Calculated properties

We ran ωB97M-V/C-PCM//B3LYP-D4 on Ge-O bond breaking by HF(aq) plus H3O⁺(aq) in GeO2 modeled as a GeF3-OGe(OH)3 cluster (3 further explicit waters, etchant at 1 mol/L, its parts already together, associative path) (remark: this method missed its lab check) and found that its maximum Gibbs energy rise from the reactants or any minimum to a later transition state at 25 °C is 48.5 kJ mol⁻¹ and its log10 of the per-bond transition state theory rate in s⁻¹ at 25 °C with 1 M preformed etchant complex is 4.3.

We ran DLPNO-CCSD(T)/CBS//B3LYP-D4 plus ωB97M-V/SMD solvation on the SiH2(SiH3)-H + H2O2 + HF reaction in water oxidizing the Si-H bond (silicon cluster model) (3 further explicit waters, etchant at 1 mol/L, its parts already together, multistep oxidation) (remark: this method missed its lab check) and found that its maximum Gibbs energy rise from the reactants or any minimum to a later transition state at 25 °C is 148.1 kJ mol⁻¹ and its log10 of the per-bond transition state theory rate in s⁻¹ at 25 °C with 1 M preformed etchant complex is -13.2.

We ran LC-ωPBE-D3(BJ)/SMD//B3LYP-D4 on the aqueous cleavage of the Ge-Ge bond of GeH(GeH3)2-GeH3 (a cluster model of germanium) by F⁻ with NH4⁺ (3 further explicit waters, etchant at 1 mol/L, its parts already together, direct path with no adduct) (remark: this method missed its lab check; ωB97M-V's barriers for Ge and SiGe are far above those from measured etch rates) and found that its maximum Gibbs energy rise from the reactants or any minimum to a later transition state at 25 °C is 170.7 kJ mol⁻¹ and its log10 of the per-bond transition state theory rate in s⁻¹ at 25 °C with 1 M preformed etchant complex is -17.1.

When the H3PO4-facilitated splitting of the Si–N linkage of Si(OH)3-NHSiF3 (a molecular model of silicon nitride) by water in aqueous media (3 further explicit waters, etchant at 1 mol/L, associative path) is calculated with ωB97M-V/C-PCM//B3LYP-D4 (remark: this method missed its lab check; ωB97M-V's Si-N barriers are far below those from measured etch rates), the maximum Gibbs energy rise from the reactants or any minimum to a later transition state at 25 °C is 83.9 kJ mol⁻¹ and the log₁₀(k_TST/s⁻¹) per bond (25 °C, [etchant] = 1 M) is -1.9.

When hydrolysis of the Hf-O bond of Hf(OH)3-OSi(OH)3 under acidic conditions with H3O⁺ in aqueous solution (cluster model of a silicate of Hf) (3 further explicit waters, etchant at 1 mol/L, hydrolysis) is calculated with r2SCAN-D4/SMD//B3LYP-D4 (remark: this method missed its lab check; the metal has fewer neighbors than in many solids, so may react far more easily than its film; the metal may hold too few waters; ωB97M-V's barriers on metals are below measured ones; forms with a further bridge, which can be much lower, were left out), the maximum Gibbs energy rise from the reactants or any minimum to a later transition state at 25 °C is 52.3 kJ mol⁻¹ and the log₁₀(k_TST/s⁻¹) per bond (25 °C, [etchant] = 1 M) is 3.6.

We ran ωB97M-V/SMD//B3LYP-D4 on the Si–Si oxidation reaction between the HO2⁻ anion and the SiH(SiH3)2–SiH3 molecular cluster model of silicon in water (6 further explicit waters, etchant at 1 mol/L, multistep oxidation) (remark: this method missed its lab check) and found that its maximum Gibbs energy rise from the reactants or any minimum to a later transition state at 25 °C is 60.9 kJ mol⁻¹, its log₁₀(k_TST/s⁻¹) per bond (25 °C, [etchant] = 1 M) is 2.1 and its dilute-limit log k at 25 °C (k = second-order Eyring rate constant per bond in M⁻¹ s⁻¹) is 2.1.

We ran r2SCAN-D4/SMD//B3LYP-D4 on the aqueous Sn(OH)3-OSn(OH)3 + HF reaction (Sn–O cleavage, SnO2 cluster model) (6 further explicit waters, etchant at 1 mol/L, a path on which the metal first binds the new group) (remark: this method missed its lab check; the vibrations don't confirm a saddle; the metal has fewer neighbors than in many solids, so may react far more easily than its film; the metal may hold too few waters; ωB97M-V's barriers on metals are below measured ones; forms with a further bridge, which can be much lower, were left out) and found that its maximum Gibbs energy rise from the reactants or any minimum to a later transition state at 25 °C is 55.5 kJ mol⁻¹ and its log₁₀(k_TST/s⁻¹) per bond (25 °C, [etchant] = 1 M) is 3.1.

When HF2⁻-mediated Si–Si scission of SiF3-Si(SiH3)(GeH3)2 (a cluster representing SiGe) in aqueous medium (3 further explicit waters, etchant at 1 mol/L, associative path) is calculated with ωB97M-V/SMD//B3LYP-D4 (remark: this method missed its lab check; a lower path may exist), the maximum Gibbs energy rise from the reactants or any minimum to a later transition state at 25 °C is 31.7 kJ mol⁻¹ and the log₁₀(k_TST/s⁻¹) per bond (25 °C, [etchant] = 1 M) is 7.2.

When the H3PO4-facilitated splitting of the Si–N linkage of Si(NH2)(OH)2-NHSiH3 (a molecular model of silicon nitride) by water in aqueous media (3 further explicit waters, etchant at 1 mol/L, associative path) is calculated with LC-ωPBE-D3(BJ)/SMD//B3LYP-D4 (remark: this method missed its lab check; another of the molecules may react from a side branch more easily; ωB97M-V's Si-N barriers are far below those from measured etch rates), the maximum Gibbs energy rise from the reactants or any minimum to a later transition state at 25 °C is 35.1 kJ mol⁻¹ and the log₁₀(k_TST/s⁻¹) per bond (25 °C, [etchant] = 1 M) is 6.7.

We ran ωB97M-V/C-PCM//B3LYP-D4 on the rupture of the Si–N linkage upon H2F3⁻ attack on Si(NHSiH3)2(NH2)–NHSiH3 (a molecular model of silicon nitride) in aqueous media (3 further explicit waters, etchant at 1 mol/L, associative path) (remark: this method missed its lab check; probably overstates the barrier, as another protonated group would leave first; ωB97M-V's Si-N barriers are far below those from measured etch rates) and found that its maximum Gibbs energy rise from the reactants or any minimum to a later transition state at 25 °C is 42.9 kJ mol⁻¹ and its log₁₀(k_TST/s⁻¹) per bond (25 °C, [etchant] = 1 M) is 5.3.

We ran ωB97M-V/C-PCM//B3LYP-D4 on the aqueous SiF3-OSi(OH)3 + F⁻ reaction (Si–O cleavage, SiO2 cluster model) (no further explicit waters, etchant at 1 mol/L, associative path) (remark: this method missed its lab check; rough, as its top isn't a saddle; with so few waters the barrier may be far off) and found that its maximum Gibbs energy rise from the reactants or any minimum to a later transition state at 25 °C is 165.8 kJ mol⁻¹ and its log₁₀(k_TST/s⁻¹) per bond (25 °C, [etchant] = 1 M) is -16.2.

When aqueous etching of the Hf–O linkage of the cluster Hf(OH)3-OAl(OH)2(H2O), a model of doped or mixed HfO2, by HCl (3 further explicit waters, etchant at 1 mol/L, its parts already together, an alternative to the lowest path found, a path on which the metal first binds the new group) is calculated with ωB97M-V/C-PCM//B3LYP-D4 (remark: this method missed its lab check; the metal has fewer neighbors than in many solids, so may react far more easily than its film; the metal may hold too few waters; ωB97M-V's barriers on metals are below measured ones; forms with a further bridge, which can be much lower, were left out), the maximum Gibbs energy rise from the reactants or any minimum to a later transition state at 25 °C is 59.9 kJ mol⁻¹.

We ran r2SCAN-D4/SMD//B3LYP-D4 on the aqueous Si(OSiH3)2(OCH3)-OSiH3 + H3PO4 reaction (Si–O cleavage, SiO2 cluster model) (3 further explicit waters, etchant at 1 mol/L, a second alternative to the lowest path found, associative path) (remark: this method missed its lab check) and found that its maximum Gibbs energy rise from the reactants or any minimum to a later transition state at 25 °C is 65.6 kJ mol⁻¹.

When the Si-N bond-breaking reaction in wet etching of silicon nitride by aqueous F⁻ (cluster model Si(OH)3-NH2) (6 further explicit waters, etchant at 1 mol/L, associative path) is calculated with ωB97M-V/SMD//B3LYP-D4 (remark: this method missed its lab check; ωB97M-V's Si-N barriers are far below those from measured etch rates), the maximum Gibbs energy rise from the reactants or any minimum to a later transition state at 25 °C is 37.0 kJ mol⁻¹, the log₁₀(k_TST/s⁻¹) per bond (25 °C, [etchant] = 1 M) is 6.3 and the dilute-limit log k at 25 °C (k = second-order Eyring rate constant per bond in M⁻¹ s⁻¹) is 6.3.

When acid hydrolysis of the Si–O bond in the low-k organosilicate cluster model Si(OSiH3)(CH3)2-OSiH3 by aqueous H3O⁺ (3 further explicit waters, etchant at 1 mol/L, an alternative to the lowest path found, associative path) is calculated with ωB97M-V/SMD//B3LYP-D4 (remark: this method missed its lab check; probably too high, as the hydronium must stay beside the bond), the maximum Gibbs energy rise from the reactants or any minimum to a later transition state at 25 °C is 91.1 kJ mol⁻¹.

When the B-O hydrolysis step in the dissolution of borosilicate glass by liquid water (cluster model B(OH)2-OSi(OH)3) (2 further explicit waters, in pure water, an alternative to the lowest path found, associative path) is calculated with r2SCAN-D4/SMD//B3LYP-D4 (remark: this method missed its lab check), the maximum Gibbs energy rise from the reactants or any minimum to a later transition state at 25 °C is 58.4 kJ mol⁻¹.

We ran LC-ωPBE-D3(BJ)/SMD//B3LYP-D4 on the aqueous GaF2(H2O)-NHGa(OH)2(H2O) + H3PO4 reaction (Ga–N cleavage, GaN cluster model) (3 further explicit waters, etchant at 1 mol/L, a path on which the metal first binds the new group) (remark: this method missed its lab check; the metal has fewer neighbors than in many solids, so may react far more easily than its film; the metal may hold too few waters; ωB97M-V's barriers on metals are below measured ones; forms with a further bridge, which can be much lower, were left out) and found that its maximum Gibbs energy rise from the reactants or any minimum to a later transition state at 25 °C is 69.4 kJ mol⁻¹ and its log₁₀(k_TST/s⁻¹) per bond (25 °C, [etchant] = 1 M) is 0.6.

When aqueous HF etching of the Si–O bond in Si(C(CH3)3)(OH)2-OSiH3 together with H3O⁺, a cluster model of a low-κ film or silane monolayer (3 further explicit waters, etchant at 1 mol/L, its parts already together, associative path) is calculated with LC-ωPBE-D3(BJ)/SMD//B3LYP-D4 (remark: this method missed its lab check), the maximum Gibbs energy rise from the reactants or any minimum to a later transition state at 25 °C is 80.3 kJ mol⁻¹ and the log10 of the per-bond transition state theory rate in s⁻¹ at 25 °C with 1 M preformed etchant complex is -1.3.

When the reaction of Si(OSiH3)(SiH3)2-H with water, assisted by H3PO4, in aqueous solution that breaks the Si-H bond (a cluster representing silicon's native oxide) (3 further explicit waters, etchant at 1 mol/L, an alternative to the lowest path found, associative path) is calculated with r2SCAN-D4/SMD//B3LYP-D4 (remark: this method missed its lab check), the maximum Gibbs energy rise from the reactants or any minimum to a later transition state at 25 °C is 86.1 kJ mol⁻¹.

We ran ωB97M-V/C-PCM//B3LYP-D4 on the aqueous Ge(SiH3)(OH)F-SiH3 + F⁻ reaction (Ge–Si cleavage, SiGe cluster model) (3 further explicit waters, etchant at 1 mol/L, an alternative to the lowest path found, associative path) (remark: this method missed its lab check; rough, as a constrained structure stands in for a saddle; ωB97M-V's barriers for Ge and SiGe are far above those from measured etch rates) and found that its maximum Gibbs energy rise from the reactants or any minimum to a later transition state at 25 °C is 120.6 kJ mol⁻¹.

When the aqueous cleavage of the Si-O bond of Si(OH)3-OB(OH)3⁻ (a cluster model of borosilicate glass) by HF2⁻ with NH4⁺ (3 further explicit waters, etchant at 1 mol/L, its parts already together, associative path) is calculated with r2SCAN-D4/SMD//B3LYP-D4 (remark: this method missed its lab check), the maximum Gibbs energy rise from the reactants or any minimum to a later transition state at 25 °C is 47.0 kJ mol⁻¹ and the log10 of the per-bond transition state theory rate in s⁻¹ at 25 °C with 1 M preformed etchant complex is 4.6.

When the aqueous Ti(OH)3-OTi(OH)3 + F⁻ reaction (Ti–O cleavage, TiO2 cluster model) (1 further explicit water, etchant at 1 mol/L, a path on which the metal first binds the new group) is calculated with r2SCAN-D4/SMD//B3LYP-D4 (remark: this method missed its lab check; the metal has fewer neighbors than in many solids, so may react far more easily than its film; the metal may hold too few waters; with so few waters the barrier may be far off; ωB97M-V's barriers on metals are below measured ones; forms with a further bridge, which can be much lower, were left out), the maximum Gibbs energy rise from the reactants or any minimum to a later transition state at 25 °C is 41.9 kJ mol⁻¹ and the log₁₀(k_TST/s⁻¹) per bond (25 °C, [etchant] = 1 M) is 5.4.

We ran ωB97M-V/C-PCM//B3LYP-D4 on Si–Ge scission in SiGe by F⁻(aq) with NH4⁺(aq) (cluster model: SiH2(GeH3)-GeH3) (3 further explicit waters, etchant at 1 mol/L, its parts already together, an alternative to the lowest path found, associative path) (remark: this method missed its lab check; rough, as a constrained structure stands in for a saddle; ωB97M-V's barriers for Ge and SiGe are far above those from measured etch rates) and found that its maximum Gibbs energy rise from the reactants or any minimum to a later transition state at 25 °C is 92.2 kJ mol⁻¹.

When Si–O scission by H3PO4(aq) + H3O⁺(aq) in the Si(OH)3-OGe(OH)3 cluster representing the oxide of SiGe (3 further explicit waters, etchant at 1 mol/L, its parts already together, associative path) is calculated with PBE0-D3(BJ)/SMD//B3LYP-D4 (remark: this method missed its lab check), the maximum Gibbs energy rise from the reactants or any minimum to a later transition state at 25 °C is 57.0 kJ mol⁻¹ and the log10 of the per-bond transition state theory rate in s⁻¹ at 25 °C with 1 M preformed etchant complex is 2.8.

When Si–O bond scission in Si(OSiH3)(OH)2-OSiH3, a molecular model of SiO2, via acidic hydrolysis with H3O⁺ in water (1 further explicit water, etchant at 1 mol/L, associative path) is calculated with DLPNO-CCSD(T)/CBS//B3LYP-D4 plus ωB97M-V/SMD solvation (remark: this method missed its lab check; with so few waters the barrier may be far off), the maximum Gibbs energy rise from the reactants or any minimum to a later transition state at 25 °C is 83.4 kJ mol⁻¹ and the log₁₀(k_TST/s⁻¹) per bond (25 °C, [etchant] = 1 M) is -1.8.

When the rupture of the Si–N linkage of Si(NH2)(OH)2-N(SiH3)2, a molecular model of silicon nitride, by HF together with H3PO4 in aqueous medium (3 further explicit waters, etchant at 1 mol/L, its parts already together, associative path) is calculated with r2SCAN-D4/SMD//B3LYP-D4 (remark: this method missed its lab check; probably overstates the barrier, as another protonated group would leave first; ωB97M-V's Si-N barriers are far below those from measured etch rates), the maximum Gibbs energy rise from the reactants or any minimum to a later transition state at 25 °C is 20.7 kJ mol⁻¹ and the log10 of the per-bond transition state theory rate in s⁻¹ at 25 °C with 1 M preformed etchant complex is 9.2.

When the attack of OH⁻, accompanied by N(CH3)4⁺, that cleaves the Ge–Si bond of Ge(SiH3)2(OH)-SiH3 (a molecular model of SiGe) in water (3 further explicit waters, etchant at 1 mol/L, its parts already together, associative path) is calculated with ωB97M-V/C-PCM//B3LYP-D4 (remark: this method missed its lab check; ωB97M-V's barriers for Ge and SiGe are far above those from measured etch rates), the maximum Gibbs energy rise from the reactants or any minimum to a later transition state at 25 °C is 82.1 kJ mol⁻¹ and the log10 of the per-bond transition state theory rate in s⁻¹ at 25 °C with 1 M preformed etchant complex is -1.6.

When Si–C bond cleavage by aqueous NH2O⁻ in the low-k organosilicate cluster model Si(OH)2F-CH3 (3 further explicit waters, etchant at 1 mol/L, associative path) is calculated with PBE0-D3(BJ)/SMD//B3LYP-D4 (remark: this method missed its lab check; B3LYP-D4 and ωB97M-V disagree, so the saddle may be misplaced), the maximum Gibbs energy rise from the reactants or any minimum to a later transition state at 25 °C is 150.6 kJ mol⁻¹ and the log₁₀(k_TST/s⁻¹) per bond (25 °C, [etchant] = 1 M) is -13.6.

When the aqueous oxidation of the Si-Sb bond of SiH2(OH)-SbH2 (a cluster model of antimony-doped silicon) by HO2⁻ (3 further explicit waters, etchant at 1 mol/L, multistep oxidation) is calculated with LC-ωPBE-D3(BJ)/SMD//B3LYP-D4 (remark: this method missed its lab check), the Gibbs free energy of activation ΔG‡ at 25 °C for the greatest climb from the reactants or any previously reached minimum (whether or not on the path) is 61.3 kJ mol⁻¹ and the log₁₀(k_TST/s⁻¹) per bond (25 °C, [etchant] = 1 M) is 2.0.

When the aqueous cleavage of the Si-N bond of SiF2-NH in the ring SiF2NH(SiH2NH) (a cluster model of silicon nitride) by HF (3 further explicit waters, etchant at 1 mol/L, a second alternative to the lowest path found, associative path) is calculated with ωB97M-V/C-PCM//B3LYP-D4 (remark: this method missed its lab check; ωB97M-V's Si-N barriers are far below those from measured etch rates), the maximum Gibbs energy rise from the reactants or any minimum to a later transition state at 25 °C is 76.5 kJ mol⁻¹.

When the aqueous cleavage of the Si-O bond of Si(OH)3-OAs(OH)2 (a cluster model of arsenic-doped oxide) by OH⁻ with N(CH3)4⁺ (3 further explicit waters, etchant at 1 mol/L, its parts already together, an alternative to the lowest path found, associative path) is calculated with r2SCAN-D4/SMD//B3LYP-D4 (remark: this method missed its lab check), the maximum Gibbs energy rise from the reactants or any minimum to a later transition state at 25 °C is 59.2 kJ mol⁻¹.

When the aqueous Ge(OH)-OGeOH + HCl reaction (Ge–O cleavage, GeO cluster model) (3 further explicit waters, etchant at 1 mol/L, its parts already together, a second alternative to the lowest path found, associative path) is calculated with ωB97M-V/SMD//B3LYP-D4 (remark: this method missed its lab check; rough, as a constrained structure stands in for a saddle), the maximum Gibbs energy rise from the reactants or any minimum to a later transition state at 25 °C is 30.5 kJ mol⁻¹.